Simulation summary

Formula, Space group, Case, Theory, Remark, Result
LuAg2Al, Fm-3m, -, PET-OMat-S (machine-learned potential), -, volume 19.1 Å³ per atom
MgScCuZn, F-43m, -, HISS, -, elastic constant C44 67.76 GPa; Poisson's ratio (Hill average) 0.241; longitudinal speed of sound in a polycrystal 5.335 km/s; transverse speed of sound in a polycrystal 3.115 km/s; elastic Debye temperature 399.2 K
D022 VNi3, -, +0.8% uniaxial strain parallel to [001], HSE, -, lowest optical phonon at the zone centre (negative if imaginary) 199.2 cm⁻¹
In3GaP3As, Cm, -, r²SCAN, -, mean distance from the As site to its 4 nearest neighbours 2.596 Å
chalcopyrite CdSnAs2, -, +3% uniaxial strain parallel to [110], SG4, -, lowest optical phonon at the zone centre (negative if imaginary) 35.92 cm⁻¹
Zn3AsI3, Pm, -, MS-PBEl, doubtful: it includes the strain energy of another functional's geometry, energy of formation -0.41 eV per atom
ScZr2N3, P-3m1, -, HSE, -, density of states within about 0.2 eV of the Fermi level 0.222 states/eV per atom; shear modulus (Hill average) 175.8 GPa; Young's modulus (Hill average) 428.4 GPa; elastic constant C11 482.2 GPa; elastic constant C12 135.8 GPa; elastic constant C13 142.7 GPa
CsBaBr3 (cesium barium bromide), R-3c, -, TASK, -, computed band gap 7.36 eV
AuInTe2 (gold indium telluride), P1, +1.6% biaxial (001) strain at constant perpendicular cell length, r²SCAN, without LO-TO splitting, top optical phonon 188 cm⁻¹
Zr-Ni-In-Ga compound Zr6NiInGa, P-6, -, HSE, -, bulk modulus 113 GPa
L12 FePd3, Pm-3m, +1.5% (110) biaxial strain, r²SCAN, without LO-TO splitting, top optical phonon 222 cm⁻¹
LaY2Si6 (lanthanum yttrium silicide), R-3m, -, PBEsol+SOC, -, density of states within about 0.2 eV of the Fermi level 0.627 states/eV per atom
Hg6S5Se, C2/m, -, mTASK, -, density of states within about 0.4 eV of the Fermi level 0.360 states/eV per atom
CaZn3SeTeS2, Pmm2, -, GGA-PBEsol, -, bulk modulus 56 GPa
BaPdGeSi2, I4mm, -, WC, -, density of states within about 0.2 eV of the Fermi level 0.343 states/eV per atom
Pd-Au-Mg-Cd compound Pd6Au2Mg3Cd, I4mm, fixed Pd6Au2Zn3Cd cell, r²SCAN, -, density of states within about 0.4 eV of the Fermi level 0.230 states/eV per atom
SiBr3, R-3, -, PBEsol+D3, without LO-TO splitting, top optical phonon 555 cm⁻¹
Sr2MgSb2 (strontium magnesium antimonide), Cmc21, -, HSE, without LO-TO splitting, top optical phonon 253 cm⁻¹
Zr-Ta-Au compound Zr5TaAu2, P-4m2, -, PET-OMat-S (machine-learned potential), without LO-TO splitting, top optical phonon 236 cm⁻¹
RbGaBr6, P1, -, r²SCAN, without LO-TO splitting, top optical phonon 279 cm⁻¹
RuO4 (ruthenium oxide), I-42m, at 6 GPa, r2SCAN+D3(BJ), -, computed smallest direct gap 2.331 eV
Co-Al compound Co5Al3, Im-3m, -, LDA (VWN), -, density of states within about 0.2 eV of the Fermi level 1.293 states/eV per atom; spin polarisation near the Fermi level -44.30 %; largest spin moment on one atom 1.495 μB
Mg4HgS5 (magnesium mercury sulfide), R3m, -, r²SCAN, -, volume 23.3 Å³ per atom
CoZnSi (cobalt zinc silicide), P21/m, -, r²SCAN, -, volume 13.5 Å³ per atom